Simulation summary

r2SCAN+rVV10 run on Fm-3m Pt(111) on Fm-3m HfC(100) finished: work of separation = 3.55 J/m², shortest interatomic distance across the interface = 2.08 Å, V_CPD = 1.67 eV
r2SCAN+rVV10 with HSE06 band edges run on Pt(111) on a MgO(001) substrate finished: Schottky barrier to the conduction band = 4.34 eV
r2SCAN+rVV10 with HSE06 band edges run on film of t-ZrO₂(100) on chalcopyrite CaGeN₂(001), lattice match 2 finished: valence band offset of ZrO₂ with respect to CaGeN₂ = -1.26 eV, conduction band offset of ZrO₂ with respect to CaGeN₂ = 0.422 eV
r2SCAN+rVV10 run on cubic Nb₃Sn(110) deposited on rhombohedral RbLuO₂(101̄4) (remark: this method failed a lab check: work of separation) finished: work of separation = 1.41 J/m²
r2SCAN+rVV10 run on hexagonal MoTe₂(0001) deposited on rhombohedral MgPdF₆(0001) finished: work of separation = 0.567 J/m², shortest interatomic distance across the interface = 2.80 Å, dipole potential step across the interface = -3.47 eV
r2SCAN+rVV10 run on I4/mmm ZrAl3(001) on Fm-3m NbN(100) finished: work of separation = 2.18 J/m², shortest interatomic distance across the interface = 2.00 Å, V_CPD = 1.00 eV
r2SCAN+rVV10 run on Au(111)/monolayer PtTe₂ finished: unrelaxed W_sep = 0.965 J/m², interlayer distance = 2.67 Å, work function Φ of the contact = 5.20 eV, vacuum level shift on adding the 2D layer = -0.665 eV
r2SCAN+rVV10 run on Ag(110)/monolayer ZrS₃ finished: unrelaxed W_sep = 0.702 J/m², interlayer distance = 2.47 Å, work function Φ of the contact = 4.16 eV, vacuum level shift on adding the 2D layer = 0.532 eV
r2SCAN+rVV10 run on LaMoN₃ (C2/c, #15), partner: Cu(001), face: (2 2 -1) finished: r2SCAN+rVV10 work of adhesion Wad with Cu(001) = 1.95 J/m², r2SCAN+rVV10 wetting ratio with Cu(001) = 0.48, excess energy per unit area of the interface with copper (001) at the r²SCAN+rVV10 level = 1.36 J/m²
HSE06+SOC run on Zn0.375Cd0.625S0.0625Se0.9375/In0.1875Al0.8125As0.5Sb0.5 on ZnS0.25Te0.75(110) (remark: this method failed a lab check: barrier for electrons) finished: conduction band offset of In₀.₁₈₇₅Al₀.₈₁₂₅As₀.₅Sb₀.₅ with respect to Zn₀.₃₇₅Cd₀.₆₂₅S₀.₀₆₂₅Se₀.₉₃₇₅ = 0.805 eV
r2SCAN+rVV10 run on I4/mmm Th2N2Te(103) on Fm-3m GeTe(110) finished: work of separation = 0.699 J/m², shortest interatomic distance across the interface = 1.95 Å, dipole potential step across the interface = -0.815 eV
r2SCAN+rVV10 with HSE06 band edges run on hexagonal Nb₂GaC(0001) on rhombohedral RbLuSe₂(0001) (remark: this method failed a lab check: a barrier's change between two metals on one substrate) finished: Schottky barrier to the conduction band = 2.65 eV, Schottky barrier to the valence band = 0.00558 eV